LDA run on TiCoNi2 [P4/mmm], +2% biaxial strain in the (001) plane finished: near-Fermi-level density of states (DOS, window half-width ≈ 0.2 eV) = 1.083 states/eV per atom, average band velocity magnitude at EF = 1.826 10⁵ m/s, degree of spin polarisation around EF = -21.60 %, maximum local spin moment = 0.258 Bohr magnetons
PBEsol run on Ni₅Sn₂ [P4/mmm] finished: near-Fermi-level density of states (DOS, window half-width ≈ 0.2 eV) = 0.441 states/eV per atom, Voigt–Reuss–Hill shear modulus = 54.72 GPa, Young's modulus (Voigt–Reuss–Hill average) = 147.4 GPa, elastic tensor component C11 = 194.5 GPa, elastic tensor component C12 = 136.2 GPa, elastic tensor component C13 = 145.1 GPa
WC run on Zr₄MoC₄ [I4/m] finished: near-Fermi-level density of states (DOS, window half-width ≈ 0.2 eV) = 0.448 states/eV per atom
r2SCAN run on Sc₃Ni [Cmcm], under biaxial strain of -4.5% in the (001) plane, other dimensions fixed finished: near-Fermi-level density of states (DOS, window half-width ≈ 0.2 eV) = 1.113 states/eV per atom, E(ε) − E(0) = 46.64 meV atom⁻¹, direction-averaged in-plane stress σip (positive for tension) = -8.505 GPa
PBEsol run on Pt₈Sn [I4/mmm], under biaxial strain of +1.6% in the (110) plane, other dimensions fixed finished: near-Fermi-level density of states (DOS, window half-width ≈ 0.2 eV) = 1.047 states/eV per atom, E(ε) − E(0) = 12.66 meV atom⁻¹, direction-averaged in-plane stress σip (positive for tension) = 7.907 GPa
PBEsol run on Mn₃Sb [Cmcm] (remark: doubtful: it relaxed to a cell whose proportions differ from the given one's by over 8%) finished: near-Fermi-level density of states (DOS, window half-width ≈ 0.2 eV) = 0.880 states/eV per atom, degree of spin polarisation around EF = 16.79 %, maximum local spin moment = 3.093 Bohr magnetons
PBEsol run on Ca₄Se₃ [R-3m], +1% isotropic strain within the (11-20) plane finished: near-Fermi-level density of states (DOS, window half-width ≈ 0.2 eV) = 0.224 states/eV per atom, E(ε) − E(0) = 1.367 meV atom⁻¹, direction-averaged in-plane stress σip (positive for tension) = 0.808 GPa
PBEsol run on Co₅PtNi₂ [I4/mmm] finished: near-Fermi-level density of states (DOS, window half-width ≈ 0.2 eV) = 1.108 states/eV per atom, degree of spin polarisation around EF = -71.47 %, maximum local spin moment = 1.723 Bohr magnetons
HSEsol+SOC run on Mo₄WAl [C2/m], +1% isotropic strain within the (001) plane finished: near-Fermi-level density of states (DOS, window half-width ≈ 0.2 eV) = 0.406 states/eV per atom
revTPSS run on vanadium monoboride (VB) [I4₁/amd], pressurized to 10 GPa finished: near-Fermi-level density of states (DOS, window half-width ≈ 0.2 eV) = 0.317 states/eV per atom
WC run on Hf₂Al₂C₃ [C2/m] finished: near-Fermi-level density of states (DOS, window half-width ≈ 0.2 eV) = 0.288 states/eV per atom
MS1 run on MgZrCo₂ [Fm-3m] finished: near-Fermi-level density of states (DOS, window half-width ≈ 0.2 eV) = 0.266 states/eV per atom, average band velocity magnitude at EF = 2.775 10⁵ m/s
MGGAC run on Au₃SO₄F [P-43m] finished: near-Fermi-level density of states (DOS, window half-width ≈ 0.2 eV) = 0.296 states/eV per atom
SCAN+rVV10 run on CsCl-type TiRu, uniaxial ε_[111] = -1.5%, ε⊥ = 0 finished: near-Fermi-level density of states (DOS, window half-width ≈ 0.2 eV) = 0.217 states/eV per atom, average band velocity magnitude at EF = 7.167 10⁵ m/s, E(ε) − E(0) = 3.962 meV atom⁻¹, uniaxial tensile stress (negative in compression) = -5.388 GPa
LDA run on Zr₂Ti₂C₃ [C2/m], under +4.5% shear between [001] and [010] finished: near-Fermi-level density of states (DOS, window half-width ≈ 0.2 eV) = 0.464 states/eV per atom
revTPSS run on Lu6Ga2N [Fm-3m] finished: near-Fermi-level density of states (DOS, window half-width ≈ 0.2 eV) = 0.817 states/eV per atom
PBEsol run on LuCdSn₂ [P4/nmm] finished: near-Fermi-level density of states (DOS, window half-width ≈ 0.2 eV) = 0.430 states/eV per atom, Voigt–Reuss–Hill shear modulus = 34.99 GPa, Young's modulus (Voigt–Reuss–Hill average) = 89.74 GPa, elastic tensor component C11 = 103.7 GPa, elastic tensor component C12 = 63.51 GPa, elastic tensor component C13 = 46.46 GPa
r2SCAN run on V₃B₄ [Immm], pressurized to 4 GPa finished: near-Fermi-level density of states (DOS, window half-width ≈ 0.2 eV) = 0.378 states/eV per atom
HISS run on LuMn₂Sn₂ [I4/mmm] (remark: not the ground state) finished: near-Fermi-level density of states (DOS, window half-width ≈ 0.2 eV) = 0.470 states/eV per atom, maximum local spin moment = 4.527 Bohr magnetons
PBEsol run on Al [R-3m] finished: near-Fermi-level density of states (DOS, window half-width ≈ 0.2 eV) = 0.418 states/eV per atom, average band velocity magnitude at EF = 12.38 10⁵ m/s, Voigt–Reuss–Hill shear modulus = 27.00 GPa, Young's modulus (Voigt–Reuss–Hill average) = 72.88 GPa, elastic tensor component C11 = 126.7 GPa, elastic tensor component C12 = 61.54 GPa [lab value: Al (Fm-3m): shear modulus 25.5 GPa (polycrystal, 293 K); Al (fcc, Fm-3m): Young's modulus 70 GPa]
r2SCAN run on Rh4Ru [R-3m] finished: near-Fermi-level density of states (DOS, window half-width ≈ 0.2 eV) = 1.151 states/eV per atom
WC run on Mg₂RhAl₃ [R-3m] finished: near-Fermi-level density of states (DOS, window half-width ≈ 0.2 eV) = 0.331 states/eV per atom
v2-sregTM run on manganese tetraboride (MnB₄) [Immm] finished: near-Fermi-level density of states (DOS, window half-width ≈ 0.2 eV) = 0.117 states/eV per atom, degree of spin polarisation around EF = -21.52 %, maximum local spin moment = 0.620 Bohr magnetons
MS-B86bl run on Ge₃Se₄ [C2/m], +1.6% isotropic strain within the (010) plane finished: near-Fermi-level density of states (DOS, window half-width ≈ 0.2 eV) = 0.357 states/eV per atom